Crystal	Symmetry	System	Method	Remark	Result
NbCuAl₂	P4/mmm	point defect Nᵢ×, supercell of 32 atoms	r²SCAN+SOC	-	density of states within about 0.4 eV of the Fermi energy 0.283 states/eV per atom
Y₈CGe₃Te₄	R-3m	point defect As_{Ge}, 1 out of 6	SCAN+rVV10	doubtful: it includes the strain energy of another functional's geometry	ΔE_sub -1.8 eV
Ta₂NiAl₃	R-3m	point defect In_{Al}, 1 out of 12	PET-OMAD-S (machine-learned potential)	-	ΔE_sub 1.5 eV
Ba₃Cu₄Sb₄	P-1	point defect Au_{Cu} (3-fold site), 1 out of 12	HSE06 hybrid DFT	doubtful	density of states within about 0.4 eV of the Fermi energy 0.132 states/eV per atom
WTiO₄	I-4m2	point defect F_{O} (next to 2 Ti and 1 W), dopant: F, 5%	DFT-LDA	-	density of states within about 0.4 eV of the Fermi energy 0.267 states/eV per atom
TaAl	P6₃/mmc	point defect V_{Ta}×, supercell of 36 atoms	SCAN+rVV10	-	density of states within about 0.4 eV of the Fermi energy 0.581 states/eV per atom
HfV₂O₆	C2/m	(110)-oriented surface, 12.9 Å thick film	HISS	-	net magnetization 0.2 μ_B/atom
Rb₂NiS₂	-	thin (010)-oriented layer, ~11 Å thick, indexed on the ordered crystal's axes, outermost S replaced by O	HSE06 hybrid DFT	-	calculated energy gap 1.0 eV
WMo₄Si₃	I4/mcm	-	PET-OMat-S (machine-learned potential)	-	G_VRH 123.3 GPa; Young's modulus (Voigt–Reuss–Hill average) 315.1 GPa; C11 446.3 GPa; C12 170.4 GPa; C13 120.6 GPa; C33 417.0 GPa
HfZr₃Ti₄N₈	R3m	-	PET-OMAD-S (machine-learned potential)	-	incompressibility 249 GPa
Ti₃W₄	R-3m	-	HSE06 hybrid DFT	-	calculated energy gap 0.0 eV
hexagonal yttrium oxide	P-3m1	point defect N_{O} (6-fold site), 1 out of 18	HISS	-	calculated E_LUMO − E_HOMO 3.075 eV; net magnetic moment of the simulation cell (spin only) 1 Bohr magnetons
Mg₃Au	P31m	-	DFT (PBEsol)	-	density of states within about 0.4 eV of the Fermi energy 0.290 states/eV per atom
ordered YTe₀.₅S₀.₅	R3m	-	BLYP	doubtful: it includes the strain energy of another functional's geometry	enthalpy of formation -1.7 eV per atom
MgNi₂In	P4/mmm	point defect Mg_{Ni}×, relative to the pure elements, supercell of 32 atoms	DFT (PBEsol)	-	E_f 0.7 eV
tellurium	Pm-3m	(001)-oriented surface, 9.7 Å thick film	mBEEF	-	surface energy per unit area 0.1 J m-2
Mg₂YPd₄Al	R-3m	(10-10)-oriented surface, 6.5 Å thick film	r2SCAN meta-GGA	-	WF 3.6 eV
Tl₂PbHfSe₄	C2/c	point defect Pb_{Tl}×, supercell of 32 atoms	r²SCAN+rVV10	doubtful: the moment doesn't fit the electron count, so bands are partly filled on this k-mesh	net magnetic moment of the simulation cell (spin only) 0.859 Bohr magnetons; largest single-site spin moment (m_max) 0.205 Bohr magnetons
TiAuZn₂	Fm-3m	(110)-oriented surface, 6.6 Å thick film	r2SCAN meta-GGA	-	WF 4.5 eV
NiSiSe	Pca2₁	(010)-oriented surface, 11.4 Å thick film	DFT (PBEsol)	-	electron affinity (EA) 4.8 eV
LaMnSbO6	P312	neutral Sb interstitial, 27-atom cell, from the pure elements	DFT (PBEsol)	-	E_f 5.1 eV
Ti₅Ge₂Si	Fmmm	-	r2SCAN meta-GGA	-	density of states within about 0.4 eV of the Fermi energy 1.012 states/eV per atom
Ir4RhAl5	P4/mmm	-	DFT (PBEsol)	-	C33 374.1 GPa; C44 132.3 GPa; Poisson's ratio ν_H in the Hill approximation 0.290; aggregate compressional wave velocity V_P 5.627 km s⁻¹; isotropic aggregate V_S 3.059 km s⁻¹; θ_D^el 428.6 K
Ta2Nb2CN3	P-3m1	(11-20) surface, 6.1 Å film	r2SCAN meta-GGA	-	⟨d_NN⟩ 2.082 Å; film thickness measured between the outermost atomic centers 4.997 Å; closest atom–atom distance 2.028 Å